{"formula": "Au1 In5 Sc1", "sg": "P4/mmm", "case": "point defect Hg_In (11-fold site), 1 in 20", "xc": "r2SCAN", "density of states within about 0.4 eV of the Fermi energy [states/eV per atom]": 0.407}
{"formula": "Al1 C3 Hf1 Ti5", "sg": "R3m", "case": "point defect Ti_i⁰, 40-atom cell", "xc": "r2SCAN", "density of states within about 0.4 eV of the Fermi energy [states/eV per atom]": 0.501}
{"formula": "oP10-iron tetraboride", "case": "point defect Al_B (6-fold site), 1 in 32", "xc": "r2SCAN", "density of states within about 0.4 eV of the Fermi energy [states/eV per atom]": 0.317}
{"formula": "PtPd6Au2", "sg": "C2/m", "case": "(100) surface, 4.2 Å film", "xc": "PBEsol", "density of states within about 0.2 eV of the Fermi energy [states/eV per atom]": 2.192}
{"formula": "ordered In0.5Ga0.5S0.25Se0.75", "sg": "Pm", "xc": "r2SCAN+D3(BJ)", "volume [Å³/atom]": 26}
{"formula": "CsLiTeCl6", "sg": "P312", "case": "(11-20) surface, 9.9 Å film", "xc": "r2SCAN", "specific surface energy [J m-2]": 0.2}
{"formula": "Al6 Co1 Ni2 Pt3", "sg": "C2/m", "xc": "r2SCAN", "remark": "not the ground state", "unit cell dimension a [Å]": 7.278, "length of lattice vector b [Å]": 12.64, "lattice parameter c [Å]": 4.216}
{"formula": "C1 N3 Nb2 Ti2(110) surface", "sg": "P4mm", "case": "8.7 Å film", "xc": "r2SCAN", "specific surface energy [J m-2]": 1.4}